Calculated properties

DFT (LDA) gives the (110) surface plane of tetragonal Ga2 Se1 Si1 (I-42d) (8.0 Å film) a conduction band minimum below the vacuum level of 4.3 eV.
DFT-HSE06 gives the (100) surface of CsTlCu2Cl4 (I222) (7.4 Å film) a conduction band minimum below the vacuum level of 2.3 eV.
r2SCAN+rVV10 predicts that the (11-20) surface plane of rhombohedral Mg2 S4 Te1 Zn3 (R3m) (7.9 Å film) has a conduction band minimum below the vacuum level of 3.3 eV.
optPBE-vdW gives the (11-20) surface plane of rhombohedral zinc metasilicate (R3m) (6.3 Å film) a conduction band minimum below the vacuum level of 3.8 eV.
DFT-HSE06 predicts that the (110) surface plane of thortveitite-type calcium pyroarsenate (16.6 Å film) (remark: doubtful: the cells may differ in a second way, such as a distortion that only some of them made, so their differences needn't come from the stated change) has a conduction band minimum below the vacuum level of 2.1 eV.
DFT-r2SCAN gives the (100) surface plane of orthorhombic Se2 Te3 Zn5 (Imm2) (6.3 Å film) a conduction band minimum below the vacuum level of 3.5 eV.
HISS predicts that the (11-20) surface plane of trigonal Be1 Se1 Te2 Zn2 (P3m1) (4.1 Å film) has a conduction band minimum below the vacuum level of 2.6 eV.
r2SCAN+rVV10 gives the (11-20) surface plane of rhombohedral As4 Ga2 In3 Sb1 (R3m) (8.5 Å film) a conduction band minimum below the vacuum level of 3.9 eV.